DFT results

| crystal | space group | case | experimental value | theory | remark | result |
|---|---|---|---|---|---|---|
| In24ReAs7Se24 | P1 | - | - | r²SCAN+rVV10 | the magnetic order is undecided | magnetic moment per atom 0.04 μB per atom |
| Hf2CoAl8 | P4/mmm | - | - | r²SCAN | - | magnetic moment per atom 0.00 μB per atom |
| N2TaY | R-3m | - | - | r²SCAN | - | theoretical density 10.17 g/cc; E_hull (compound itself excluded from the hull) 110 meV per atom; cohesive energy per atom 6.96 eV atom⁻¹; DOS at the Fermi level 0.32 per eV per atom |
| Al24Ga7N32Sb(100) slab | Cm | - | - | r²SCAN | - | surface formation energy 1.82 J/m2 |
| CO2(11-23) slab | R-3c | - | - | r²SCAN+rVV10 | - | surface formation energy 0.12 J/m2 |
| BiHfKO6Sr(110) slab | F-43m | - | - | r²SCAN | - | surface formation energy 1.25 J/m2 |
| F4Li2Mg | P4122 | ion: Mn2+ | - | r²SCAN+U, scaled to measurement | - | Mn²⁺ luminescence energy from r2SCAN+U 1.94 eV |
| CuMn4Ti5 | P4/mmm | - | - | r²SCAN | the magnetic order is undecided | maximum local magnetic moment 2.33 Bohr magnetons; net magnetization 0.00 T; magnitude of the spin polarization at the Fermi level 0.00 %; FM stabilisation energy against the most favourable competing order -3 meV per magnetic atom |
| AgCl4Li | C2/c | - | - | HSE | - | theoretical band gap 1.70 eV |
| F7GaLi4 | F-43m | - | - | r²SCAN+rVV10 | - | ΔE_f -3.09 eV atom⁻¹ |
| CuHfLiSe3 | Pnma | - | - | r²SCAN | - | theoretical density 6.51 g/cc; E_hull (compound itself excluded from the hull) 4 meV per atom; cohesive energy per atom 4.42 eV atom⁻¹ |
| GeNiTa | Pnma | - | - | GGA-PBEsol | - | ΔE_f -0.50 eV atom⁻¹ |
| AcAl3 | P63/mmc | - | - | r²SCAN | - | ΔE_f -0.41 eV atom⁻¹ |
| MgZn11Ti24O60 | Imm2 | - | - | r²SCAN | - | atomic volume 13.2 Å³ per atom |
| CdTe3Zn2(132) slab | Imm2 | - | - | r²SCAN+rVV10 | - | surface formation energy 0.41 J/m2 |
| Ag3Bi4La3 | I-43d | - | - | r²SCAN | - | atomic volume 28.2 Å³ per atom |
| PdPr5Sb2 | Pnma | - | - | r²SCAN+rVV10 | - | elastic shear modulus 26 GPa; E 68 GPa |
| Na2O7Sn3 | Pnma | - | - | HSE | - | theoretical band gap 3.67 eV |
| AlB15Ni8O32 | P1 | - | - | r²SCAN+U | - | theoretical density 4.43 g/cc; E_hull (compound itself excluded from the hull) 28 meV per atom |
| BLuNi4(10-11) slab | P6/mmm | without spin polarization | - | RPBE | - | WF 3.78 eV |
| InSbTe2 | R3m | - | - | r²SCAN+rVV10 | - | ΔE_f -0.15 eV atom⁻¹ |
| Ir3Si4 | Pnma | - | - | r²SCAN | - | elongation of the Wulff shape 1.13; flatness of the equilibrium crystal habit 1.08; percentage of total facet area from the dominant form in the equilibrium morphology 37 %; mean specific surface energy of the Wulff polyhedron 1.79 J/m2; formation energy of a 5-nanometer particle -0.498 eV atom⁻¹; Wulff shape sphericity Ψ 0.93 |
| SmTl3 | Pm-3m | - | formation enthalpy -37.91 kcal/mol, or -0.411 eV/atom (AuCu3 type, 298 K, DTA) | r²SCAN | - | ΔE_f -0.37 eV atom⁻¹ |
| Ba3O9W2 | R-3c | - | - | HSE | - | theoretical smallest direct gap 5.08 eV |
| Co5GaMn4 | C2/m | - | - | r²SCAN | - | elastic shear modulus 118 GPa; E 297 GPa |
| SSiTe | C2/m | - | - | HSE | - | theoretical smallest direct gap 2.81 eV; theoretical band-gap energy (incl. SOC) 2.47 eV; theoretical density 2.71 g/cc; E_hull (compound itself excluded from the hull) 22 meV per atom |
| kesterite Ag2Se4SiZn | - | - | - | TASK | - | theoretical band gap 2.23 eV |
| Cs12Pb11GeBr24Cl12 | Cm | - | - | HSEsol | - | atomic volume 35.9 Å³ per atom |
| Na2O7Te2 | Imma | - | - | G0W0@r²SCAN | - | one-shot GW band gap 3.54 eV |
| AgGaTe3Zn | I-42d | - | - | r²SCAN+rVV10 | - | ΔE_f -0.37 eV atom⁻¹ |
| HfPdAu2 | Pmmn | (001) surface | - | r²SCAN | - | surface formation energy 1.46 J/m2 |
| pyrite-type Se2Zn(100) slab | - | slab: large | - | the study of adsorption in HSE06 (starting from r²SCAN's structures) | - | E_ads of CO (HSE06) -0.07 eV |